Computed values

Crystal; Space group; System; Theory; Remark; Result
rhombohedral ZnAl6; R-3m; neutral aluminum vacancy (site 2 of 3), 28-site supercell; PBE; -; average DOS within approximately ±0.4 eV of the Fermi level 0.403 states/eV per atom
tetragonal Cu2GaBSe4; I-4; -; LDA; doubtful: it includes the strain energy of another functional's geometry; formation enthalpy -0.28 eV per atom
orthorhombic TiNiSi2(100) surface; Pmn21; thickness t = 7.6 Å; LDA; -; computed Eg 0.00 eV
NaCl-type scandium phosphide; -; neutral native scandium interstitial, 32-site supercell; PBEsol; -; maximum change in position of a host atom 0.371 Å
cubic ordered Ca3Sn0.5Ge0.5O; Fm-3m; -; PBE; -; bulk modulus B0 55 GPa
monoclinic LiScF4 (lithium scandium tetrafluoride); C2/m; -; PBE; -; average volume per atom 11.5 A^3/atom
tetragonal rutile vanadium dioxide(100) surface; -; thickness t = 9.2 Å; PBE; -; "average nearest-neighbor distance 1.843 Å; slab thickness d between the centres of the outermost atoms 8.847 Å; minimum interatomic distance 1.757 Å"
3R-tungsten disulphide; R3m; two-dimensional crystal, N = 4 layers; LDA; -; cleavage energy Ecl 0.21 J/m²
monoclinic PtNiCu2(010) surface; Cm; thickness t = 7.9 Å; PBEsol; -; "average nearest-neighbor distance 2.470 Å; slab thickness d between the centres of the outermost atoms 6.507 Å; minimum interatomic distance 2.408 Å"
HfAgGa2; P4/mmm; neutral Hf-on-Ag antisite, 32-atom cell; PBE; -; "average nearest-neighbor outward relaxation at the defect site 0.034 Å; maximum change in position of a host atom 0.116 Å"
Co3O4; I41/amd; neutral Co vacancy (4-fold site), 28-atom cell, Co-rich; PBE; doubtful: the cells may be in different spin or electronic states, so their differences needn't come from the stated change; formation energy E_f -1.57 eV
trigonal CoNiCu; P3m1; lithium-for-copper substitution, with 25% lithium; r2SCAN; -; "average DOS within approximately ±0.4 eV of the Fermi level 0.846 states/eV per atom; spin polarization ratio near the Fermi energy -67.40 %; total magnetization of the cell 9.903 μB; largest on-site spin moment 1.937 μB"
TaW; Cmme; (010) surface, 11.5 Å film; PBEsol; -; work function 4.92 eV
orthorhombic GaAl2P3(010) surface; Imm2; thickness t = 17.4 Å; PBEsol; -; ionization potential 5.53 eV
orthorhombic Y2Sc3N5; Immm; -; MACE-MPA-0 (machine-learned potential); without LO-TO splitting; highest phonon wavenumber at q = 0 (without LO–TO splitting) 601 cm-1
CaAs3; C2/m; -; PET-OMAD-S (machine-learned potential); -; "Voigt–Reuss–Hill shear modulus 27.18 GPa; VRH Young's modulus 68.15 GPa; νH 0.254; longitudinal sound velocity vl (polycrystalline) 4.082 km/s; polycrystalline transverse sound velocity 2.345 km/s; Debye temperature derived from elastic moduli 275.7 K"